crystal; symmetry; case; theory; remark; result
Ni2RhMo; P3m1, trigonal; -; SevenNet-0 (machine-learned potential); -; lowest optical phonon at the zone centre (negative if imaginary) 63.80 cm⁻¹
marcasite-type RuSb2; -; +2.4% biaxial strain in the (001) plane; vdW-DF-C09; without LO-TO splitting; highest zone-center phonon 226 cm⁻¹